{"compound": "antimony telluride", "system": "primary knock-on tellurium atom, tetradymite structure, primary knock-on atom coordinated by 3 Sb, 140-atom simulation cell at 0 K with the r2SCAN+rVV10 lattice, Miller-Bravais recoil direction [0.09 0.91 -1 0.08], 16° from the nearest bond direction, straight-line path passing 0.8 Å from the Sb atom 2.9 Å ahead", "method": "r2SCAN molecular dynamics", "remark": "not checked against measurements; an atom ends near the limit at which its site counts as vacant", "TDE for Frenkel pair production (PKA or any other atom) [eV]": 16.4}